Computed values

Calculations on CdZn5O6 (C222) with r2SCAN+D3(BJ)-ATM yield a theoretical E_gap of 0.83 eV.
With r2SCAN+SOC, we obtain for Sn4SSe2Te (C2/m, monoclinic) a theoretical E_gap of 0.00 eV.
With PBEsol+SOC, we obtain for In4NPAs2 (P-42m, tetragonal) a theoretical E_gap of 0.00 eV.
With r2SCANh, we obtain for InSbSeTe2 (C2/m, monoclinic) (remark: doubtful) a theoretical E_gap of 0.35 eV.